beta-Ga2O3 (010) (clean surface), Ge atom (in GeH3; bonded to 3 H, and to O of the surface) of reacted GeH4 (split into GeH3 (on O) and H (on Ga)), adsorbed at an areal density of 0.73/nm² by r2SCAN ΔSCF on r2SCAN+rVV10 geometries (remark: not checked against measurements; the surface is metastable, as it has a lower form; a 3p hole stands in for the 3d one; other products may be lower) → Ge 3d5/2 chemical shift referenced to the germanium atom bonded to 4 H in the free GeH4 molecule 0.14 eV, Ge 3d5/2 XPS shift due to initial-state effects, relative to Ge with 4 bonded H neighbors in GeH4 vapor 1.60 eV, final-state contribution to the Ge 3d5/2 core-level shift relative to Ge bonded to 4 H in gas-phase GeH4 -1.46 eV
amorphous oxide with a metal composition of In:Ga:Zn = 1:3:2, O atom (bonded to 2 Ga and 1 Zn; 3.36 Å from the defect) at interstitial H (charge -1; as a hydroxyl; nearest metals Ga at 2.5 Å, Zn at 2.5 Å, Zn at 2.6 Å, Ga at 2.7 Å and In at 2.9 Å) by r²SCAN (remark: not checked against measurements; a learned potential made the glass; metals trap two of the electrons, and in HSE06 such forms are almost never as stable as charge +1; includes a lasting rearrangement of the glass; without the cell's charged background, about 0.2 eV higher per unit of positive charge; with the core hole its sign may differ) → initial-state O 1s core-level binding energy shift relative to the O average in the defect-free film -0.02 eV, initial-state O 1s core-level shift (CLS) from the same atom's binding energy in the pristine structure -0.86 eV
hydrogen loss from adsorbed SiHN(CH3)2 (SiHN(CH3)2* → SiN(CH3)2* + H*) on the Ni/Si-terminated NiSi(010) slab with bulk axes b < a < c by r2SCAN+rVV10//rev-vdW-DF2 (remark: the same calculation in rev-vdW-DF2 missed its lab check) → E_TS − E_IS, with the adsorbed reactant as initial state 0.92 eV
interstitial Zr in amorphous Si3N4, +3 charge state, Fermi level at the middle of the gap, averaged over supercells using the most stable site in each by HSE06 on r2SCAN geometries (remark: not checked against measurements; a learned potential made the glass; the guest binds to a flaw of the glass in some cells) → solution energy (atomic Zr reference) -4.64 eV
monoclinic ZrO2 (P21/c), Si on Zr's site next to interstitial O, charge -1, spin 1/2, about C1 symmetry, nucleus: O with 3 Zr at 2.01 to 2.16 Å and 1 O at 2.29 Å, 2.29 Å from the atom with the most spin by HSE (remark: this charge is never the stable one) → site-projected net spin of p character (PAW sphere) 0.022 electrons
SiH4* → SiH3* + H* step on Ni-terminated δ-Ni2Si(100), indexed with b < a < c, at an Cl precoverage of 5.7 nm⁻², 1.05 nm² surface supercell by rev-vdW-DF2 (remark: not checked against measurements) → reaction energy relative to isolated adsorbed species, without coadsorbate interactions -0.16 eV
amorphous In-Ga mixed oxide with a molar In-to-Ga ratio of 1:2, O atom (neighbours Ga at 1.82 Å (which has 4 O), In at 2.06 Å (5 O), In at 2.12 Å (6 O)), sample 6, generated by quenching, no defect introduced by r²SCAN (remark: not checked against measurements; a learned potential made the glass) → initial-state O 1s core-level binding energy shift relative to the O average in the defect-free film -0.13 eV
anatase (TiO2), substitutional vanadium impurity at the titanium site, charge -1, spin 1, about C2v symmetry, nucleus: O with 2 Ti at 1.88 to 1.95 Å and 1 V at 1.97 Å, 1.97 Å from the atom with the most spin, mean of 2 alike by DD-PBE0 on HSE06 geometries → a_iso(¹⁷O) 4.56 MHz, ¹⁷O dipolar hyperfine coupling T (A∥ = a_iso + 2T) -0.42 MHz, N↑ − N↓ in the atom's Voronoi cell 0.004 electrons
low-density amorphous InGaZnO4 (4.75 g/cm³), O atom (neighbours Ga at 2.01 Å (which has 4 O), Zn at 2.05 Å (4 O), Zn at 2.06 Å (4 O), In at 2.23 Å (6 O); 2.28 Å from the defect) at an O vacancy (charge +2; the missing O was bonded to 2 Ga and 2 Zn; nearest metals Ga at 1.7 Å, Zn at 2.1 Å, Ga at 2.5 Å, Zn at 2.7 Å and Ga at 3.1 Å), broadening of 1 eV, energy axis shifted so the ZnO peak matches experiment by LAK with a full core hole on r2SCAN geometries (remark: not checked against measurements; a learned potential made the glass; includes a lasting rearrangement of the glass) → absolute height of the 1st of 3 peaks in the oxygen K-edge absorption spectrum 1.13 Mb, σ_peak (O K-edge, 2nd of 3 peaks) 0.91 Mb, O K-edge NEXAFS cross section at the 3rd of 3 maxima 0.40 Mb
MgZnO2 (Pmc21) with Nb on 12.5% of the Zn sites (2.6×10²¹ cm⁻³), ordered alloy, periodic array of neutral dopants, at the undoped r2SCAN lattice, site symmetry m, no spin-orbit coupling by LAK on r2SCAN geometries (remark: not checked against measurements; the host is distorted throughout the cell; another form is close in energy, and other methods may prefer it) → doping-induced valence-band-edge shift ΔE_v for the lowest split component (majority spin) -0.491 eV, spectral wt. (lowest VB-edge sublevel, maj. spin) 17 %, ΔE_VBM (doped − undoped, 2nd-lowest sublevel, maj. spin) -0.105 eV, spectral weight of the second-lowest-energy component of the split valence band maximum in the majority-spin channel 48 %
the reaction Ir(CH2CHCH2)3* → Ir(CH2CHCH2)2(CH2CCH2)* + H* on Ir(111) precovered with 1.9 CH2CHCH2 per nm², 1.61 nm² cell by optB88-vdW//rev-vdW-DF2 (remark: the same calculation in rev-vdW-DF2 missed its lab check on clean surfaces' barriers; it binds differently on the clean surface) → E_TS(covered) − E_TS(clean), both relative to the gas phase 0.38 eV
gaseous AlCl2(NH3), name: amminedichloroaluminium by G0W0@ωB97X-D3(BJ)//ωB97X-D3(BJ) (remark: not checked against measurements) → ionization energy of occupied level 1, counted from the highest, degenerate levels grouped 7.6 eV, ionization energy of occupied level 2, counted from the highest, degenerate levels grouped 11.1 eV, ionization energy of occupied level 3, counted from the highest, degenerate levels grouped 11.4 eV, ionization energy of occupied level 4, counted from the highest, degenerate levels grouped 11.8 eV, ionization energy of occupied level 5, counted from the highest, degenerate levels grouped 12.6 eV, ionization energy of occupied level 6, counted from the highest, degenerate levels grouped 13.4 eV
tetragonal (P42/nmc) HfO2 with Y on 12.5% of the cation sites and compensating vacancies on 3.12% of the O sites, with the dopants filling adjacent cation planes in turn, normal to the polar phase's b axis, stress-free, Hf28Y4O62 cell by r2SCAN+rVV10 (remark: the tetragonal cell is distorted, and is tetragonal only on average) → crystallographic density 9.832 g cm⁻³, effective infrared-active mode frequency 267 cm-1
Ru(Me-amd)(CO)2 adsorbed on Al/Ru-terminated RuAl(110), Me-amd: N,N'-dimethylacetamidinate by rev-vdW-DF2 → q_Bader(ads) -1.28 e, work function shift on adsorption at 1 adsorbate per 1.77 nm² -0.28 eV, upper end of the adsorbate's harmonic vibrational spectrum 3035 cm-1
reaction Al(Me-amd)Cl2* → Al(Me-amd)Cl* + Cl* on Al-terminated Ni2Al3(10-11), Me-amd: N,N'-dimethylacetamidinate by rev-vdW-DF2 (remark: this method missed its lab check; the barrier may be far too high, as the path may not begin at the reactant's lowest pose) → E_TS − E_IS, with the adsorbed reactant as initial state 0.55 eV, transition-state energy referenced to the vapor-phase reactant -2.16 eV
H interstitial at the SiO2/Si0.5Ge0.5(001) interface (Si0.5Ge0.5 strained to Si), 1.1 Å inside a-SiO2 from interface 2, Si coordination number 2 (q = +1) and 1 (q = -1) by TASK (remark: one site in one model; its rebonding leaves an atom further out short of a bond; its depth differs with its charge; the same calculation in HSE06 missed its lab check) → trap energy E_T − E_V for the 0/-1 transition, with respect to the Si0.5Ge0.5 valence band 0.15 eV
amorphous Ga-Zn mixed oxide with a molar Ga-to-Zn ratio of 1:2, O atom (bonded to 1 Ga and 2 Zn; 1.72 Å from the defect) at interstitial H (charge -1; as a hydroxyl; nearest metals Ga at 2.4 Å, Ga at 2.5 Å, Zn at 2.8 Å, Ga at 2.8 Å and Zn at 3.3 Å) by r²SCAN (remark: not checked against measurements; a learned potential made the glass; it may ionize in a larger cell; metals trap two of the electrons, and in HSE06 such forms are almost never as stable as charge +1; includes a lasting rearrangement of the glass; without the cell's charged background, about 0.2 eV higher per unit of positive charge; with the core hole its sign may differ) → initial-state O 1s core-level binding energy shift relative to the O average in the defect-free film 0.01 eV, initial-state O 1s core-level shift (CLS) from the same atom's binding energy in the pristine structure 0.45 eV
GaAlAs2 (P-4m2) with a substitutional Zn concentration of 6.8×10²⁰/cm³ (6.25% of Ga lattice sites), periodically doped ordered alloy, neutral impurities, r2SCAN cell parameters from before doping, excluding SOC by LAK on r2SCAN geometries (remark: not checked against measurements) → Fermi energy below the valence band edge for jellium doping of the pure host to the same hole density 0.185 eV
the transition state of the gas-phase protolysis Hf(CH3O)3(OH) + H2O → Hf(CH3O)2(OH)2 + CH3OH, singlet path by ωB97X-D3(BJ) → distance between the H and O atoms of the bond being made 1.18 Å, H–O Mayer bond order (forming bond) 0.50
amorphous oxide with a metal composition of In:Ga:Zn = 4:2:3, O atom (bonded to 1 In, 1 Ga and 1 Zn; 3.23 Å from the defect) at an O vacancy with one H 3.7 Å away (charge -1; as H on metal; the missing O was bonded to 1 In, 1 Ga and 2 Zn; the metals nearest to the vacant site are Zn at 1.6 Å, In at 2.0 Å, In at 2.2 Å, Zn at 2.3 Å and Ga at 3.0 Å) by LAK on r2SCAN geometries (remark: such values missed their lab check; a learned potential made the glass; it may ionize in a larger cell; metals trap two of the electrons, and in HSE06 such forms are almost never as stable as charge +1) → ¹⁷O quadrupolar coupling constant C_Q 5.47 MHz
MgZn7Se8 (F-43m), interstitial Fe, an ordered alloy by r²SCAN → Bader charge of the Fe atom in charge state +3 1.04 e, Bader charge of the Fe atom in charge state +2 0.88 e, Bader charge of the Fe atom in charge state +1 0.61 e, Bader charge of the Fe atom in charge state 0 0.34 e
O-site C with added H close to the a-HfO2/a-InGaZnO4 interface, 0.9 Å from interface 1 on the amorphous InGaZnO4 side by TASK (remark: one site in one model; one charge is only metastable; includes a wider rearrangement of the stack; an unsure charge correction; the same calculation in HSE06 missed its lab check) → defect level (+3/+2) above E_V of a-InGaZnO4 4.22 eV
short-circuited Pt(111)/wurtzite Al0.67Sc0.33N(0001)/Pt(111) capacitor, 8 cation planes thick, ordered alloy with zigzag chains of the rarer cation, fcc Pt strained to fit the film, abrupt single-domain model, polarized from bottom to top, with one added H atom in the layer of cation plane 3 from the bottom, one per 55 Å², neutral cell, planes counted from the interface that the polarization points away from by r2SCAN+rVV10 (remark: not checked against measurements) → g(E_F) for cation layer 7 0.0084 per eV per cation, g(E_F) for cation layer 8 0.017 per eV per cation
the gas-phase dissociation TeCl(NiPr2) → TeCl + NiPr2 by ωB97M-V//ωB97X-D3(BJ) (remark: not checked against measurements) → bond strength (BDE, 0 K) 1.96 eV
Ti2CN (I41/amd), vacancy-mediated migration of platinum, ordered alloy, substitutional on the Ti site, paired with a Ti vacancy by RPBE on r2SCAN geometries (remark: the same calculation in r2SCAN missed its lab check) → activation energy for diffusion with a frozen-in vacancy concentration 2.94 eV
Mg_Hf in a stack of (010)-oriented m-HfO2 between (110)-oriented Mo electrodes, d = 2.8 Å from the electrode's outermost plane, interface 1, 1 Mo + 5 O coordination, 9.4×10¹³ cm^-2 by LAK (remark: one site in one model; includes another atom's leaving its site; another form of the defect shifts it differently; only its sign was checked against measurements) → ΔΦ_B,n (> 0 when the effective work function increases) 0.02 eV
BaTiO3 (perovskite) with 2 K_Ba and 1 O-site vacancy per 8 f.u., lowest-energy config. found, stress = 0, SG Cm by GGA-PBEsol (remark: not checked against measurements) → calculated band gap E_g 2.2 eV
single Sb atom adsorbed on Cu(110) by RPBE (remark: not checked against measurements) → adsorption energy relative to the free atom (negative = bound) -3.374 eV
interstitial Rh in amorphous Zr2Al2O7, charge q = +1, average of all cells by r²SCAN (remark: a learned potential made the glass) → Rh Bader charge, initial configuration of migration 0.48 e, total spin moment at the initial state (IS) of the hop 0.0 μ_B, Rh nearest-neighbor distance before migration 2.03 Å, E_strain(IS) of the amorphous host, migration 1.82 eV
the reaction SiH3CH3* → SiH2CH3* + H* on Si-terminated NbSi2(10-12) precovered with 7.8 CH3 per nm², 1.53 nm² cell by RPBE//rev-vdW-DF2 (remark: not checked against measurements; the surface itself rearranges; the layer rearranges into a higher form than its reference, and a lower one may exist; an adsorbed state may be short-lived; may include a further rebuilding of the surface) → reaction energy relative to isolated adsorbed species, without coadsorbate interactions 0.31 eV
bilayer of GaSe-type GaInSe2 (Se-Ga-In-Se from the bottom) on SnSe2 in AbC CbbC stacking, stacking notation starts at the bottom, capitals mark anions, common in-plane lattice imposed on the layers by HSE06-D3(BJ) on r2SCAN+rVV10 geometries (remark: not checked against measurements; sensitive to the layer spacing, which this method didn't relax) → energy relative to AbC AccA stacking 123.66 meV per unit cell
bare Ta(110), ordered monolayer of the carboxylic acid C5H10O2 (R-COOH → RCOO* + ½ H2, R = butyl) by optB88-vdW on rev-vdW-DF2 geometries (remark: not checked against measurements; a small difference, which magnifies errors; at one density or more, a carboxylate has bent over, and binds through its carbon too) → reaction energy per additional molecule as coverage goes from 3.72 to 4.35 nm⁻² (negative if favourable) -2.8 eV, reaction energy per additional molecule as coverage goes from 4.35 to 5.21 nm⁻² (negative if favourable) -3.0 eV